Crystal, Symmetry, System, Theory, Theoretical energy band gap [eV]
monoclinic ordered Sr₀.₂Ca₀.₈O, "C2/m, monoclinic", (001)-plane biaxial strain: -0.8%, r2SCAN+D4, 4.06
rhombohedral Tl₆MoO₁₂, "R3̄, rhombohedral", -, revPBE0, 2.18
tetragonal Na₂TiWN₄, "I4̄, tetragonal", -, HSE, 3.55
tetragonal Au₃InSb₂, "I4/mmm, tetragonal", +1.8% shear deformation between [100] and [001], HSE, 0.00
trigonal GaGeP, "P3m1, trigonal", +4.5% shear deformation between [0001] and [112̄0], LDA, 0.59
monoclinic BaHfP₂O₈, "C2/m, monoclinic", -0.75% [001] uniaxial strain, HSE, 6.82
SrBO3, P1, on the lattice of BaBO3, LDA, 3.33
tetragonal TiRu₅Si₄, "P4/mmm, tetragonal", -, HSEsol, 0.00